amorphous In-Ga-Zn oxide (In:Ga:Zn = 3:1:2), O atom (of a hydroxyl; neighbours Zn at 2.00 Å (which has 4 O), In at 2.21 Å (5 O), In at 2.27 Å (6 O); H at 0.971 Å; 0.97 Å from the defect) at interstitial H (charge +1; as a hydroxyl; nearest metals Zn at 2.2 Å, Ga at 2.5 Å, In at 2.6 Å, In at 2.9 Å and In at 2.9 Å), 1 eV broadening, energy scale calibrated to ZnO's measured peak by r2SCAN with a full core hole (remark: not checked against measurements; a learned potential made the glass) -> peak cross-section of the O K-edge absorption (1st of 3 peaks) 1.21 Mb, peak cross-section of the O K-edge absorption (2nd of 3 peaks) 1.14 Mb, peak cross-section of the O K-edge absorption (3rd of 3 peaks) 0.68 Mb
amorphous Ga-Zn-O with Ga:Zn = 5:1, O atom (neighbours Ga at 1.82 Å (which has 4 O), Zn at 1.95 Å (4 O), Ga at 2.01 Å (4 O); 2.88 Å from the defect) at an O vacancy (charge 0; the missing O was bonded to 3 Ga; nearest metals Ga at 1.5 Å, Ga at 1.5 Å, Ga at 2.0 Å, Ga at 3.2 Å and Zn at 3.3 Å), 1 eV broadening, energies calibrated against the measured ZnO peak by LAK with a full core hole on r2SCAN geometries (remark: not checked against measurements; a learned potential made the glass) -> peak cross-section of the O K-edge absorption (1st of 2 peaks) 1.31 Mb, peak cross-section of the O K-edge absorption (2nd of 2 peaks) 0.62 Mb
a-In–Ga–Zn–O with cation ratio In:Ga:Zn = 2:1:1, O atom (of a hydroxyl; neighbours In at 2.12 Å (which has 6 O), In at 2.12 Å (6 O); H at 0.966 Å; 0.97 Å from the defect) at interstitial H (charge +1; as a hydroxyl; nearest metals In at 2.5 Å, In at 2.5 Å, Ga at 2.5 Å, Ga at 2.5 Å and In at 2.9 Å), 1 eV broadening, energies calibrated against the measured ZnO peak by r2SCAN with half a core hole (remark: not checked against measurements; a learned potential made the glass) -> peak cross-section of the O K-edge absorption (1st of 2 peaks) 1.21 Mb, peak cross-section of the O K-edge absorption (2nd of 2 peaks) 1.16 Mb
amorphous Ga-Zn-O with Ga:Zn = 1:1, O atom (of a hydroxyl; neighbours Ga at 1.87 Å (which has 4 O), Ga at 2.06 Å (5 O); H at 0.972 Å; 0.97 Å from the defect) at interstitial H (charge +1; as a hydroxyl; nearest metals Ga at 2.4 Å, Ga at 2.4 Å, Ga at 2.9 Å, Ga at 3.1 Å and Ga at 3.7 Å), 1 eV broadening, energies calibrated against the measured ZnO peak by r2SCAN with half a core hole (remark: not checked against measurements; a learned potential made the glass) -> peak cross-section of the O K-edge absorption (1st of 2 peaks) 1.48 Mb, peak cross-section of the O K-edge absorption (2nd of 2 peaks) 0.45 Mb
amorphous In-Ga-O with In:Ga = 1:2, O atom (neighbours Ga at 1.83 Å (which has 4 O), Ga at 1.86 Å (4 O), Ga at 1.94 Å (3 O); 3.0 Å from the defect) at an O vacancy (charge 0; the missing O was bonded to 1 In and 2 Ga; nearest metals Ga at 1.6 Å, Ga at 1.7 Å, In at 2.2 Å, In at 3.3 Å and Ga at 3.5 Å), 1 eV broadening, energies calibrated against the measured ZnO peak by r2SCAN with half a core hole (remark: not checked against measurements; a learned potential made the glass) -> peak cross-section of the O K-edge absorption (1st of 3 peaks) 1.28 Mb, peak cross-section of the O K-edge absorption (2nd of 3 peaks) 1.07 Mb, peak cross-section of the O K-edge absorption (3rd of 3 peaks) 0.55 Mb
amorphous InGaZnO4 of low density (4.75 g/cm³), O atom (neighbours Ga at 1.90 Å (which has 4 O), In at 2.02 Å (4 O), In at 2.07 Å (5 O)), defect-free, quenched sample 8, 1 eV broadening, energy scale calibrated to ZnO's measured peak by r2SCAN with a full core hole (remark: not checked against measurements; a learned potential made the glass) -> peak cross-section of the O K-edge absorption (1st of 4 peaks) 0.88 Mb, peak cross-section of the O K-edge absorption (2nd of 4 peaks) 0.95 Mb, peak cross-section of the O K-edge absorption (3rd of 4 peaks) 0.49 Mb, peak cross-section of the O K-edge absorption (4th of 4 peaks) 0.48 Mb
a-In–Ga–Zn–O with cation ratio In:Ga:Zn = 1:1:4, O atom (neighbours Zn at 1.99 Å (which has 4 O), Zn at 2.07 Å (3 O), In at 2.11 Å (5 O), In at 2.22 Å (6 O); 3.22 Å from the defect) at an O vacancy (charge 0; the missing O was bonded to 4 Zn; nearest metals Zn at 1.6 Å, Zn at 1.7 Å, Zn at 1.8 Å, Zn at 1.8 Å and Ga at 3.5 Å), 1 eV broadening, energies calibrated against the measured ZnO peak by r2SCAN with a full core hole (remark: not checked against measurements; a learned potential made the glass) -> peak cross-section of the O K-edge absorption (1st of 3 peaks) 1.00 Mb, peak cross-section of the O K-edge absorption (2nd of 3 peaks) 0.70 Mb, peak cross-section of the O K-edge absorption (3rd of 3 peaks) 0.50 Mb
amorphous In-Zn-O with In:Zn = 2:1, O atom (neighbours In at 2.07 Å (which has 5 O), In at 2.12 Å (5 O), In at 2.16 Å (5 O)), defect-free quenched configuration #7, spectral broadening 1 eV, measured ZnO peak used as the energy calibration standard by r2SCAN with half a core hole (remark: not checked against measurements; a learned potential made the glass) -> peak cross-section of the O K-edge absorption (1st of 5 peaks) 0.99 Mb, peak cross-section of the O K-edge absorption (2nd of 5 peaks) 1.01 Mb, peak cross-section of the O K-edge absorption (3rd of 5 peaks) 1.06 Mb, peak cross-section of the O K-edge absorption (4th of 5 peaks) 0.63 Mb, peak cross-section of the O K-edge absorption (5th of 5 peaks) 0.41 Mb
amorphous Ga-Zn-O with Ga:Zn = 1:5, O atom (of a hydroxyl; neighbours Zn at 2.01 Å (which has 4 O), Zn at 2.09 Å (4 O), Zn at 2.18 Å (4 O); H at 0.969 Å; 0.97 Å from the defect) at interstitial H (charge +1; as a hydroxyl; nearest metals Zn at 2.6 Å, Zn at 2.7 Å, Zn at 2.8 Å, Zn at 3.0 Å and Zn at 3.0 Å), 1 eV broadening, energies calibrated against the measured ZnO peak by LAK with a full core hole on r2SCAN geometries (remark: not checked against measurements; a learned potential made the glass; includes a lasting rearrangement of the glass) -> peak cross-section of the O K-edge absorption (1st of 2 peaks) 1.37 Mb, peak cross-section of the O K-edge absorption (2nd of 2 peaks) 0.43 Mb
a-In–Ga–Zn–O with cation ratio In:Ga:Zn = 3:1:1, O atom (neighbours Zn at 2.06 Å (which has 4 O), In at 2.14 Å (6 O), In at 2.20 Å (5 O), In at 2.22 Å (5 O); 2.68 Å from the defect) at an O vacancy (charge +2; the missing O was bonded to 2 In and 2 Zn; nearest metals Zn at 2.2 Å, In at 2.5 Å, Zn at 2.6 Å, In at 2.7 Å and Zn at 3.6 Å), 1 eV broadening, energies calibrated against the measured ZnO peak by LAK with a full core hole on r2SCAN geometries (remark: not checked against measurements; a learned potential made the glass) -> peak cross-section of the O K-edge absorption (1st of 3 peaks) 1.13 Mb, peak cross-section of the O K-edge absorption (2nd of 3 peaks) 0.66 Mb, peak cross-section of the O K-edge absorption (3rd of 3 peaks) 0.73 Mb
a-In–Ga–Zn–O with cation ratio In:Ga:Zn = 4:2:3, O atom (neighbours Zn at 1.91 Å (which has 4 O), In at 2.11 Å (5 O), In at 2.14 Å (6 O), Zn at 2.26 Å (5 O)), defect-free quenched configuration #5, spectral broadening 1 eV, measured ZnO peak used as the energy calibration standard by r2SCAN with a full core hole (remark: not checked against measurements; a learned potential made the glass) -> peak cross-section of the O K-edge absorption (1st of 2 peaks) 0.94 Mb, peak cross-section of the O K-edge absorption (2nd of 2 peaks) 0.70 Mb
a-In–Ga–Zn–O with cation ratio In:Ga:Zn = 2:2:1, O atom (neighbours Ga at 1.94 Å (which has 5 O), In at 2.05 Å (4 O), In at 2.17 Å (6 O), In at 2.34 Å (6 O)), defect-free quenched configuration #7, spectral broadening 1 eV, measured ZnO peak used as the energy calibration standard by r2SCAN with a full core hole (remark: not checked against measurements; a learned potential made the glass) -> peak cross-section of the O K-edge absorption (1st of 2 peaks) 0.75 Mb, peak cross-section of the O K-edge absorption (2nd of 2 peaks) 0.95 Mb
amorphous Ga-Zn-O with Ga:Zn = 2:1, O atom (of a hydroxyl; neighbours Zn at 1.89 Å (which has 4 O), Zn at 1.89 Å (4 O); H at 0.992 Å; 0.99 Å from the defect) at interstitial H (charge +1; as a hydroxyl; nearest metals Zn at 2.3 Å, Ga at 2.4 Å, Zn at 2.5 Å, Ga at 2.7 Å and Ga at 3.2 Å), 1 eV broadening, energies calibrated against the measured ZnO peak by r2SCAN with a full core hole (remark: not checked against measurements; a learned potential made the glass; includes a lasting rearrangement of the glass) -> peak cross-section of the O K-edge absorption (1st of 3 peaks) 1.30 Mb, peak cross-section of the O K-edge absorption (2nd of 3 peaks) 0.86 Mb, peak cross-section of the O K-edge absorption (3rd of 3 peaks) 0.51 Mb
a-In–Ga–Zn–O with cation ratio In:Ga:Zn = 3:2:1, O atom (neighbours Ga at 1.91 Å (which has 4 O), Zn at 2.02 Å (4 O), In at 2.16 Å (6 O), In at 2.37 Å (6 O)), defect-free quenched configuration #7, spectral broadening 1 eV, measured ZnO peak used as the energy calibration standard by r2SCAN with a full core hole (remark: not checked against measurements; a learned potential made the glass) -> peak cross-section of the O K-edge absorption (1st of 2 peaks) 1.35 Mb, peak cross-section of the O K-edge absorption (2nd of 2 peaks) 0.76 Mb
amorphous In-Ga-Zn oxide (In:Ga:Zn = 1:1:2), O atom (neighbours Ga at 1.89 Å (which has 4 O), Zn at 2.01 Å (4 O), Zn at 2.03 Å (5 O), In at 2.12 Å (6 O)), defect-free, quenched sample 6, 1 eV broadening, energy scale calibrated to ZnO's measured peak by r2SCAN with a full core hole (remark: not checked against measurements; a learned potential made the glass) -> peak cross-section of the O K-edge absorption (1st of 2 peaks) 1.15 Mb, peak cross-section of the O K-edge absorption (2nd of 2 peaks) 0.50 Mb
amorphous In-Zn-O with In:Zn = 1:2, O atom (of a hydroxyl; neighbours In at 2.12 Å (which has 6 O), In at 2.14 Å (6 O); H at 0.978 Å; 0.98 Å from the defect) at interstitial H (charge +1; as a hydroxyl; nearest metals Zn at 2.3 Å, In at 2.5 Å, In at 2.6 Å, In at 2.8 Å and In at 2.9 Å), 1 eV broadening, energies calibrated against the measured ZnO peak by r2SCAN with half a core hole (remark: not checked against measurements; a learned potential made the glass) -> peak cross-section of the O K-edge absorption (1st of 2 peaks) 0.62 Mb, peak cross-section of the O K-edge absorption (2nd of 2 peaks) 1.44 Mb
a-In–Ga–Zn–O with cation ratio In:Ga:Zn = 2:3:1, O atom (neighbours Ga at 1.88 Å (which has 5 O), Ga at 1.88 Å (4 O), In at 2.15 Å (6 O), Zn at 2.33 Å (5 O)), defect-free quenched configuration #6, spectral broadening 1 eV, measured ZnO peak used as the energy calibration standard by LAK with a full core hole on r2SCAN geometries (remark: not checked against measurements; a learned potential made the glass) -> peak cross-section of the O K-edge absorption (1st of 2 peaks) 1.86 Mb, peak cross-section of the O K-edge absorption (2nd of 2 peaks) 0.76 Mb
a-In–Ga–Zn–O with cation ratio In:Ga:Zn = 1:2:1, O atom (neighbours Ga at 1.91 Å (which has 3 O), In at 2.09 Å (6 O), In at 2.10 Å (6 O); 3.18 Å from the defect) at an O vacancy (charge 0; the missing O was bonded to 1 In and 2 Ga; nearest metals Ga at 1.5 Å, Ga at 1.8 Å, In at 2.9 Å, In at 2.9 Å and Zn at 3.2 Å), 1 eV broadening, energies calibrated against the measured ZnO peak by r2SCAN with half a core hole (remark: not checked against measurements; a learned potential made the glass) -> peak cross-section of the O K-edge absorption (1st of 2 peaks) 0.91 Mb, peak cross-section of the O K-edge absorption (2nd of 2 peaks) 0.92 Mb
amorphous In-Ga-O with In:Ga = 2:1, O atom (neighbours In at 2.08 Å (which has 5 O), In at 2.11 Å (5 O), In at 2.18 Å (6 O); 2.24 Å from the defect) at an O vacancy (charge +2; the missing O was bonded to 3 In; nearest metals In at 2.2 Å, In at 2.3 Å, In at 2.5 Å, In at 3.4 Å and In at 3.4 Å), 1 eV broadening, energies calibrated against the measured ZnO peak by r2SCAN with a full core hole (remark: not checked against measurements; a learned potential made the glass) -> peak cross-section of the O K-edge absorption (1st of 3 peaks) 1.21 Mb, peak cross-section of the O K-edge absorption (2nd of 3 peaks) 0.69 Mb, peak cross-section of the O K-edge absorption (3rd of 3 peaks) 0.57 Mb
amorphous In-Zn-O with In:Zn = 1:3, O atom (neighbours Zn at 2.04 Å (which has 4 O), Zn at 2.12 Å (5 O), In at 2.14 Å (6 O), In at 2.17 Å (5 O)), defect-free quenched configuration #5, spectral broadening 1 eV, measured ZnO peak used as the energy calibration standard by r2SCAN with half a core hole (remark: not checked against measurements; a learned potential made the glass) -> peak cross-section of the O K-edge absorption (1st of 3 peaks) 1.18 Mb, peak cross-section of the O K-edge absorption (2nd of 3 peaks) 0.94 Mb, peak cross-section of the O K-edge absorption (3rd of 3 peaks) 0.96 Mb